First-principles data

According to MACE-MPA-0 (machine-learned potential), NbMoRuCo in Pmmm, orthorhombic (-1.2% (001) biaxial strain) has a V/N of 14.4 A^3/atom.
At the DFT (LDA) level, Mn2SeSO8 in Amm2 shows an electron effective mass m* of 1.23 m_e.
According to PET-OMat-S (machine-learned potential), Co2PtNiSi4 in Pm, monoclinic has a lowest ω_opt(Γ) (< 0 if imaginary) of 109.4 cm⁻¹.
According to DFT (LDA), Ge2SbGaTe5 in P3m1, trigonal (-1% (0001) biaxial strain) has a N(E) within ~0.2 eV of E_F of 0.302 states/eV per atom.